Computed values

formula	system	method	EB(Ru 3d5/2) (EF = 0, calibrated to one experimental line) [eV]	Ru 3d5/2 binding energy shift relative to the substrate peak [eV]
Ru(0001), with a quarter layer of O in hcp hollows (2×2)	surface Ru atom (bonded to 9 Ru, and to O of the adsorbate; 1.2 Å below the adsorbate-free surface's top heavy atom) beside intact adsorbed HCOOH, coverage 0.99 per nm²	PBEsol ΔSCF on r2SCAN+rVV10 geometries	279.78	-0.21